DFT results

With r2SCAN+SOC, we obtain for MnTeF [P3m1] (on the lattice of MnSeF) a net magnetization of 1.47 μ_B/atom. Calculations on SnNi8 [I4/mmm] (-1.5% biaxial strain in the (001) plane) with SevenNet-l3i5 (machine-learned potential) (remark: without LO-TO splitting) yield a highest Γ-point phonon frequency of 266 1/cm. Calculations on Cu2SbTe [P-6m2] with DFT-r2SCAN yield an average DOS within approximately ±0.2 eV of the Fermi level of 0.435 states/eV per atom, a Drude ħω_p (rms average over x, y and z) of 7.269 eV, a Drude ħω_p (ab-plane component) of 6.837 eV, a Drude ħω_p (c-axis component) of 8.065 eV, a bulk resistivity × MFP, directional mean of 9.434 10⁻¹⁶ Ω m² and a basal-plane resistivity scaling figure of merit (ρ0λ) of 10.52 10⁻¹⁶ Ω m². Calculations on BaMgS2O8 [R-3] (+1.2% biaxial strain in the (10-10) plane) with HSE12 yield a calculated electronic band gap of 8.60 eV. Calculations on GaNi6Hf [P4/mmm] with DFT (LDA) yield a formation energy of -0.48 eV/atom. Calculations on ScLuSe2 [R3m] with DFT-HSE06 yield a formation energy of -1.77 eV/atom. Calculations on Al4Pt5AgLa2 [Cmmm] with DFT-PBEsol yield a volume per atom of 18.1 A^3/atom. Calculations on GaTa3 [P4/mmm] with WC (remark: doubtful) yield a Fermi velocity averaged over the Fermi surface of 4.122 10⁵ m/s.